DFT results

Q: What does hybrid DFT (HSE06) give for P on C's site next to interstitial H in 4H-SiC (space group P63mc) (in its lowest form at each charge) (remark: the pair may not be bound; not checked against measurements)?
A: The ΔE$_{f}$ (q = +2, E$_{F}$ = E$_{VBM}$) at a hydrostatic volume change ΔV/V$_{0}$ = -1.5% is 311 meV, the formation energy at -2% (001) biaxial strain relative to the unstrained crystal, charge state +2, Fermi level at the valence band maximum is 876 meV, the formation energy at +2% (001) biaxial strain relative to the unstrained crystal, charge state +2, Fermi level at the valence band maximum is -493 meV, the change in defect formation energy at -1% strain under uniaxial stress along [100] for charge state +2, most favorable orientation, Fermi level at the VBM is 263 meV and the change in defect formation energy at +1% strain under uniaxial stress along [100] for charge state +2, most favorable orientation, Fermi level at the VBM is -75 meV.